formula; case; functional; remark; Ba 3d binding energy minus that of barium substituting for hafnium in charge state -2 [eV]
monoclinic hafnia; Ba–Ba defect pair (Ba(Hf)–Ba(Hf)), charge 0, on the O site with 3 Hf at 2.04 to 2.14 Å, atom: Ba with 10 O at 2.34 to 3.25 Å, part of the defect; HSE06 ΔSCF on r2SCAN geometries; such values missed their lab check, which had only other elements; 2.09